First-principles data

With GGA-PBEsol, we obtain for Al3GaIn3P7 (R3m) (under biaxial strain of +2% in the (0001) plane, other dimensions fixed) an average electron effective mass of 0.12 m0.
With GGA-PBEsol, we obtain for HgMgGe2P4 (I-4) (ε = +2.4% along [001], all other strain components zero) an average electron effective mass of 0.08 m0.